First-principles data

- Ta2GaC MAX phase(0001) surface (P63/mmc): DFT (r2SCAN) E_ad (intact NH3, r2SCAN) -1.03 eV
- tetragonal Sr6Cd5(001) surface (I4/mmm): DFT (r2SCAN) E_ad (intact NH3, r2SCAN) -0.62 eV
- C15 HfFe2 (Fd-3m), (311) surface: DFT (r2SCAN) E_ad (intact NH3, r2SCAN) -1.30 eV
- orthorhombic BaSrSb3(101) surface (Pnna): DFT (r2SCAN) E_ad (intact NH3, r2SCAN) -0.82 eV
- Ni2NbAl (Fm-3m), (110) surface: DFT (r2SCAN) E_ad (intact NH3, r2SCAN) -1.33 eV
- monoclinic Ni3Cu4Zn(31-1) surface (C2/m): DFT (r2SCAN) E_ad (intact NH3, r2SCAN) -0.92 eV
- hexagonal CrTa3Se6(0001) surface (P6322): DFT (r2SCAN) E_ad (intact NH3, r2SCAN) -1.32 eV
- hexagonal Dy2Mn12P7(10-10) surface (P-6): DFT (r2SCAN) E_ad (intact NH3, r2SCAN) -1.04 eV
- orthorhombic La4Au3Ge(001) surface (Pmm2): DFT (r2SCAN) E_ad (intact NH3, r2SCAN) -0.74 eV
- cubic Fe13Ga3(100) surface (Pm-3m): DFT (r2SCAN) E_ad (intact NH3, r2SCAN) -0.76 eV
- tetragonal PrMg6Si2(001) surface (P4/mmm): DFT (r2SCAN) E_ad (intact NH3, r2SCAN) -0.68 eV
- tetragonal Hf4NbN4(001) surface (I4/m): DFT (r2SCAN) E_ad (intact NH3, r2SCAN) -0.99 eV
- cubic Cu2TiAl(110) surface (Fm-3m): DFT (r2SCAN) E_ad (intact NH3, r2SCAN) -1.32 eV
- tetragonal NdMn4Al8(100) surface (I4/mmm): DFT (r2SCAN) E_ad (intact NH3, r2SCAN) -0.95 eV
- antiperovskite Sr3PbO(211) surface: DFT (r2SCAN) E_ad (intact NH3, r2SCAN) -0.79 eV
- orthorhombic Th5Ge4Se(010) surface (Immm): DFT (r2SCAN) E_ad (intact NH3, r2SCAN) -1.13 eV
- Mn2VGe (Fm-3m), (110) surface: DFT (r2SCAN) E_ad (intact NH3, r2SCAN) -0.90 eV
- orthorhombic Sc2SbS(013) surface (Pnma): DFT (r2SCAN) E_ad (intact NH3, r2SCAN) -1.18 eV
- rhombohedral Nd5Se2S2(0001) surface (R-3m): DFT (r2SCAN) E_ad (intact NH3, r2SCAN) -0.95 eV
- orthorhombic ErCoC2(100) surface (Amm2): DFT (r2SCAN) E_ad (intact NH3, r2SCAN) -1.10 eV
- Y4GeS3 (R-3m), (01-18) surface: DFT (r2SCAN) E_ad (intact NH3, r2SCAN) -0.97 eV
- cubic Zr6Cu7Zn16(111) surface (Fm-3m): DFT (r2SCAN) E_ad (intact NH3, r2SCAN) -1.24 eV
- tetragonal Pr4SbTe3(100) surface (I4/mmm): DFT (r2SCAN) E_ad (intact NH3, r2SCAN) -0.88 eV
- orthorhombic La4AuGe3(001) surface (Pmm2): DFT (r2SCAN) E_ad (intact NH3, r2SCAN) -0.74 eV
- rhombohedral Ba6In5N(10-14) surface (R-3c): DFT (r2SCAN) E_ad (intact NH3, r2SCAN) -0.69 eV
- monoclinic Au3GaAl2(11-1) surface (P21/m): DFT (r2SCAN) E_ad (intact NH3, r2SCAN) -1.18 eV
- orthorhombic BaCuSn3(131) surface (Cmmm): DFT (r2SCAN) E_ad (intact NH3, r2SCAN) -0.64 eV
- trigonal SrGaAs(11-20) surface (P3m1): DFT (r2SCAN) E_ad (intact NH3, r2SCAN) -0.80 eV
- trigonal LaMgNi2Si2(10-12) surface (P-3m1): DFT (r2SCAN) E_ad (intact NH3, r2SCAN) -0.92 eV
- orthorhombic NbSi(010) surface (Cmcm): DFT (r2SCAN) E_ad (intact NH3, r2SCAN) -0.96 eV
- orthorhombic Sc3PS2(010) surface (Immm): DFT (r2SCAN) E_ad (intact NH3, r2SCAN) -0.93 eV
- rhombohedral ordered Hf0.5Ti0.5C(10-14) surface (R-3m): DFT (r2SCAN) E_ad (intact NH3, r2SCAN) -0.91 eV